First-principles data

At the GGA-PBEsol level, CuSr₂Ba₂ (P4/mmm, No. 123) shows a density of electronic states g(E) within roughly 0.2 eV on either side of the Fermi level of 1.036 states/eV per atom, a Voigt–Reuss–Hill shear modulus of 8.43 GPa, a Young's modulus E in the Hill approximation of 21.44 GPa, a c11 of 26.08 GPa, a c12 of 12.17 GPa and a c13 of 9.08 GPa.
At the TM level, WYMgSrO₆ (Cm, No. 8) shows a density of electronic states g(E) within roughly 0.2 eV on either side of the Fermi level of 0.527 states/eV per atom.
According to DFT-LDA, Zr₂HfSe₃Te₃ (P3m1, No. 156) (at 1.5 gigapascals) has a density of electronic states g(E) within roughly 0.2 eV on either side of the Fermi level of 0.259 states/eV per atom.
At the GGA-PBEsol level, CuRu₅ (P6̄2m, No. 189) (same cell size and shape as Ru₅Pt) shows a density of electronic states g(E) within roughly 0.2 eV on either side of the Fermi level of 0.909 states/eV per atom, an unscreened plasma energy averaged over polarisation directions of 4.163 eV, a basal-plane Drude plasma energy ħω_p of 4.050 eV, an unscreened plasma frequency along c of 4.380 eV, a product of resistivity and electron mean free path, averaged over directions of 10.24 10⁻¹⁶ Ω m² and a resistivity–mean free path product in the basal plane of 10.96 10⁻¹⁶ Ω m².
At the rSCAN level, GaZnBa (P6̄m2, No. 187) shows a density of electronic states g(E) within roughly 0.2 eV on either side of the Fermi level of 0.824 states/eV per atom and an average Fermi velocity of 4.054 10⁵ m/s.
According to r2SCAN meta-GGA, AgScMg₄ (P4/mmm, No. 123) has a density of electronic states g(E) within roughly 0.2 eV on either side of the Fermi level of 0.611 states/eV per atom.
At the r2SCAN+SOC level, Sn₂PtCdO₆ (Cmmm, No. 65) shows a density of electronic states g(E) within roughly 0.2 eV on either side of the Fermi level of 0.067 states/eV per atom.
At the MS-PBEl level, TiScP (P4/nmm, No. 129) shows a density of electronic states g(E) within roughly 0.2 eV on either side of the Fermi level of 0.869 states/eV per atom.